We ran DFT-r2SCAN on an In atom (bonded to 6 O; to 5 O without the defect; 3.74 Å from the defect) at interstitial H (charge +1; as a hydroxyl; nearest metals In at 2.5 Å, In at 2.6 Å, In at 2.7 Å, In at 2.7 Å and In at 2.7 Å) in amorphous In2O3 (remark: such values missed their lab check, which had only other elements; a learned potential made the glass) and found that its nuclear quadrupole interaction constant C_Q(¹¹⁵In) is -166 MHz and its ηQ is 0.88.
When an In atom (bonded to 6 O; 2.67 Å from the defect) at interstitial H (charge -1; as a hydroxyl; nearest metals Ga at 2.5 Å, In at 2.7 Å, In at 2.9 Å, In at 2.9 Å and Zn at 3.0 Å) in amorphous form of InGaZnO₄ is calculated with HSE06 on r²SCAN geometries (remark: such values missed their lab check, which had only other elements; a learned potential made the glass; it may ionize in a larger cell; metals trap two of the electrons, and in HSE06 such forms are almost never as stable as charge +1; includes a lasting rearrangement of the glass), the nuclear quadrupole interaction constant C_Q(¹¹⁵In) is -226 MHz.
We ran LAK on r²SCAN geometries on an In atom (with a share of the trapped electrons; neighbours O at 2.10, 2.25, 2.28 and 2.29 Å; nearest metal In at 2.78 Å; 4.9 Å from the defect) at interstitial H (charge -1; as a hydroxyl; nearest metals Zn at 2.5 Å, Ga at 2.5 Å, Zn at 2.5 Å, In at 2.6 Å and In at 2.8 Å) in amorphous multicomponent oxide with In, Ga and Zn cations in a mole ratio of 3:1:1 (remark: such values missed their lab check, which had only other elements; a learned potential made the glass; it may ionize in a larger cell; metals trap two of the electrons, and in HSE06 such forms are almost never as stable as charge +1; includes a lasting rearrangement of the glass) and found that its nuclear quadrupole interaction constant C_Q(¹¹⁵In) is -223 MHz and its ηQ is 0.58.
When an In atom (bonded to 6 O; 3.46 Å from the defect) at interstitial H (charge -1; as a hydroxyl; nearest metals In at 2.6 Å, In at 2.6 Å, In at 3.2 Å, Ga at 3.2 Å and In at 3.3 Å) in In-Ga-O in the amorphous phase (In:Ga at. ratio 3:1) is calculated with LAK on r²SCAN geometries (remark: such values missed their lab check, which had only other elements; a learned potential made the glass; it may ionize in a larger cell; metals trap two of the electrons, and in HSE06 such forms are almost never as stable as charge +1), the nuclear quadrupole interaction constant C_Q(¹¹⁵In) is -194 MHz.
We ran HSE06 on r²SCAN geometries on an In atom (bonded to 5 O; 3.39 Å from the defect) at interstitial H (charge +1; as a hydroxyl; nearest metals Zn at 2.3 Å, In at 2.6 Å, In at 2.6 Å, Zn at 2.6 Å and In at 2.9 Å) in In-Zn-O in the amorphous phase (In:Zn at. ratio 2:1) (remark: such values missed their lab check, which had only other elements; a learned potential made the glass) and found that its nuclear quadrupole interaction constant C_Q(¹¹⁵In) is -93 MHz.
When an In atom (bonded to 5 O; 2.56 Å from the defect) at an O vacancy (charge +2; the missing O was bonded to 4 In; nearest metals In at 2.2 Å, In at 2.5 Å, In at 2.6 Å, In at 2.6 Å and In at 3.7 Å) in amorphous In-Ga-Zn oxide (In:Ga:Zn = 10:1:1) is calculated with LAK on r²SCAN geometries (remark: such values missed their lab check, which had only other elements; a learned potential made the glass), the nuclear quadrupole interaction constant C_Q(¹¹⁵In) is -182 MHz.
When an In atom (bonded to 6 O; 3.66 Å from the defect) at an O vacancy holding one H (charge +1; as H on metal; the missing O was bonded to 1 In and 2 Ga; nearest metals Ga at 1.7 Å, In at 2.0 Å, Ga at 2.8 Å, Ga at 2.9 Å and Ga at 3.3 Å) in amorphous multicomponent oxide with In, Ga and Zn cations in a mole ratio of 2:3:1 is calculated with DFT-r2SCAN (remark: such values missed their lab check, which had only other elements; a learned potential made the glass), the nuclear quadrupole interaction constant C_Q(¹¹⁵In) is 350 MHz and the ηQ is 0.37.
When an In atom (bonded to 5 O at 2.06 to 2.43 Å) in amorphous In-Zn oxide (In:Zn = 5:1) (defect-free, quenched sample 2) is calculated with LAK on r²SCAN geometries (remark: such values missed their lab check, which had only other elements; a learned potential made the glass; the sign means little, as η is near 1), the nuclear quadrupole interaction constant C_Q(¹¹⁵In) is -271 MHz.
We ran LAK on r²SCAN geometries on an In atom (bonded to 5 O; 2.64 Å from the defect) at an O vacancy holding one H (charge +1; as H on metal; the missing O was bonded to 3 In; nearest metals In at 2.1 Å, In at 2.2 Å, In at 2.6 Å, Zn at 3.3 Å and Zn at 3.5 Å) in amorphous multicomponent oxide with In, Ga and Zn cations in a mole ratio of 3:1:2 (remark: such values missed their lab check, which had only other elements; a learned potential made the glass) and found that its nuclear quadrupole interaction constant C_Q(¹¹⁵In) is -191 MHz.
We ran LAK on r²SCAN geometries on an In atom (bonded to 4 O; to 5 O without the defect; 2.65 Å from the defect) at an O vacancy holding two H (charge 0; as two H on metals; the missing O was bonded to 4 In; nearest metals In at 1.9 Å, In at 2.4 Å, In at 2.6 Å, In at 3.5 Å and In at 3.6 Å) in amorphous multicomponent oxide with In, Ga and Zn cations in a mole ratio of 2:1:1 (remark: such values missed their lab check, which had only other elements; a learned potential made the glass; includes a lasting rearrangement of the glass) and found that its nuclear quadrupole interaction constant C_Q(¹¹⁵In) is -224 MHz.
We ran HSE06 on r²SCAN geometries on an In atom (bonded to 6 O; 3.92 Å from the defect) at an O vacancy holding one H (charge +1; as H on metal; the missing O was bonded to 3 In and 1 Zn; nearest metals Zn at 1.9 Å, In at 2.1 Å, In at 2.2 Å, In at 2.4 Å and In at 3.6 Å) in amorphous multicomponent oxide with In, Ga and Zn cations in a mole ratio of 4:1:1 (remark: such values missed their lab check, which had only other elements; a learned potential made the glass) and found that its nuclear quadrupole interaction constant C_Q(¹¹⁵In) is 154 MHz.
We ran HSE06 on r²SCAN geometries on an In atom (bonded to 6 O at 2.09 to 2.49 Å) in In-Ga-O in the amorphous phase (In:Ga at. ratio 1:2) (quenched structure 1, no defects) (remark: such values missed their lab check, which had only other elements; a learned potential made the glass) and found that its nuclear quadrupole interaction constant C_Q(¹¹⁵In) is -300 MHz.
When an In atom (bonded to 6 O at 2.06 to 2.47 Å) in amorphous multicomponent oxide with In, Ga and Zn cations in a mole ratio of 1:1:2 (quenched structure 3, no defects) is calculated with LAK on r²SCAN geometries (remark: such values missed their lab check, which had only other elements; a learned potential made the glass; the sign means little, as η is near 1), the nuclear quadrupole interaction constant C_Q(¹¹⁵In) is 212 MHz.
When an In atom (bonded to 5 O; 3.93 Å from the defect) at interstitial H (charge -1; as H on metal; nearest metals Ga at 1.6 Å, Zn at 2.6 Å, Zn at 2.9 Å, Zn at 3.0 Å and Zn at 3.0 Å) in amorphous multicomponent oxide with In, Ga and Zn cations in a mole ratio of 1:1:4 is calculated with HSE06 on r²SCAN geometries (remark: such values missed their lab check, which had only other elements; a learned potential made the glass; usually not the lowest form at this charge; the sign means little, as η is near 1), the nuclear quadrupole interaction constant C_Q(¹¹⁵In) is 264 MHz.
When an In atom (with a share of the trapped electrons; neighbours O at 2.12, 2.14 and 2.25 Å; nearest metal In at 2.98 Å; 2.99 Å from the defect) at an O vacancy holding one H (charge -1; as H on metal; the missing O was bonded to 1 In, 1 Ga and 1 Zn; nearest metals Ga at 1.8 Å, Zn at 2.1 Å, In at 2.7 Å, In at 3.0 Å and Zn at 3.0 Å) in amorphous multicomponent oxide with In, Ga and Zn cations in a mole ratio of 5:1:6 is calculated with LAK on r²SCAN geometries (remark: such values missed their lab check, which had only other elements; a learned potential made the glass; it may ionize in a larger cell; metals trap two of the electrons, and in HSE06 such forms are almost never as stable as charge +1; includes a lasting rearrangement of the glass), the nuclear quadrupole interaction constant C_Q(¹¹⁵In) is 244 MHz and the ηQ is 0.35.
We ran HSE06 on r²SCAN geometries on an In atom (bonded to 5 O at 2.07 to 2.29 Å) in In-Zn-O in the amorphous phase (In:Zn at. ratio 1:1) (quenched structure 1, no defects) (remark: such values missed their lab check, which had only other elements; a learned potential made the glass) and found that its nuclear quadrupole interaction constant C_Q(¹¹⁵In) is -241 MHz.
We ran HSE06 on r²SCAN geometries on an In atom (bonded to 6 O at 2.06 to 2.39 Å) in In-Ga-O in the amorphous phase (In:Ga at. ratio 1:1) (quenched structure 2, no defects) (remark: such values missed their lab check, which had only other elements; a learned potential made the glass) and found that its nuclear quadrupole interaction constant C_Q(¹¹⁵In) is -244 MHz.
We ran HSE06 on r²SCAN geometries on an In atom (bonded to 5 O and 1 H; to 6 O without the defect; 1.95 Å from the defect) at interstitial H (charge -1; as H on metal; nearest metals Ga at 1.7 Å, In at 2.0 Å, Ga at 3.1 Å, Ga at 3.2 Å and Ga at 3.2 Å) in In-Ga-O in the amorphous phase (In:Ga at. ratio 1:5) (remark: such values missed their lab check, which had only other elements; a learned potential made the glass; usually not the lowest form at this charge; includes a lasting rearrangement of the glass) and found that its nuclear quadrupole interaction constant C_Q(¹¹⁵In) is -284 MHz.
We ran HSE06 on r²SCAN geometries on an In atom (bonded to 5 O; 3.04 Å from the defect) at interstitial H (charge -1; as H on metal; nearest metals Zn at 1.7 Å, Zn at 1.7 Å, In at 2.6 Å, Zn at 2.8 Å and Zn at 3.0 Å) in In-Zn-O in the amorphous phase (In:Zn at. ratio 1:3) (remark: such values missed their lab check, which had only other elements; a learned potential made the glass; usually not the lowest form at this charge; includes a lasting rearrangement of the glass) and found that its nuclear quadrupole interaction constant C_Q(¹¹⁵In) is -332 MHz.
When an In atom (bonded to 5 O at 2.06 to 2.34 Å) in amorphous multicomponent oxide with In, Ga and Zn cations in a mole ratio of 3:2:1 (quenched structure 2, no defects) is calculated with r²SCAN with semicore states (remark: such values missed their lab check, which had only other elements; a learned potential made the glass), the nuclear quadrupole interaction constant C_Q(¹¹⁵In) is -228 MHz.
When an In atom (bonded to 5 O at 2.02 to 2.33 Å) in amorphous multicomponent oxide with In, Ga and Zn cations in a mole ratio of 4:2:3 (quenched structure 3, no defects) is calculated with LAK on r²SCAN geometries (remark: such values missed their lab check, which had only other elements; a learned potential made the glass), the nuclear quadrupole interaction constant C_Q(¹¹⁵In) is 193 MHz.
When an In atom (bonded to 6 O; 2.70 Å from the defect) at interstitial H (charge +1; as a hydroxyl; nearest metals Zn at 2.3 Å, In at 2.6 Å, In at 2.7 Å, In at 2.7 Å and Zn at 3.0 Å) in amorphous multicomponent oxide with In, Ga and Zn cations in a mole ratio of 5:1:3 is calculated with DFT-r2SCAN (remark: such values missed their lab check, which had only other elements; a learned potential made the glass), the nuclear quadrupole interaction constant C_Q(¹¹⁵In) is -110 MHz and the ηQ is 0.86.
We ran LAK on r²SCAN geometries on an In atom (bonded to 5 O at 2.03 to 2.19 Å) in amorphous multicomponent oxide with In, Ga and Zn cations in a mole ratio of 2:2:1 (quenched structure 5, no defects) (remark: such values missed their lab check, which had only other elements; a learned potential made the glass) and found that its nuclear quadrupole interaction constant C_Q(¹¹⁵In) is -223 MHz.
We ran DFT-r2SCAN on an In atom (bonded to 6 O; 3.59 Å from the defect) at an O vacancy (charge +2; the missing O was bonded to 1 In and 2 Zn; nearest metals Zn at 2.2 Å, Zn at 2.3 Å, In at 2.4 Å, Zn at 3.1 Å and In at 3.1 Å) in amorphous multicomponent oxide with In, Ga and Zn cations in a mole ratio of 2:1:3 (remark: such values missed their lab check, which had only other elements; a learned potential made the glass) and found that its nuclear quadrupole interaction constant C_Q(¹¹⁵In) is 198 MHz and its ηQ is 0.88.
We ran LAK on r²SCAN geometries on an In atom (bonded to 4 O at 2.00 to 2.11 Å) (the higher in coupling of 2 such) in amorphous multicomponent oxide with In, Ga and Zn cations in a mole ratio of 2:1:2 (quenched structure 1, no defects) (remark: such values missed their lab check, which had only other elements; a learned potential made the glass) and found that its nuclear quadrupole interaction constant C_Q(¹¹⁵In) is -187 MHz.